DFT results

formula & space group & case & method & transverse acoustic velocity v$_T$ in polycrystalline form [km/s] & Debye temperature (elastic) [K] \\
\hline
In$_2$ZrHf$_3$C$_2$ & P-3m1 & P-3m1 ordering, 17% unlike pairs & PET-OMat-S (machine-learned potential) & 2.813 & 354.2 \\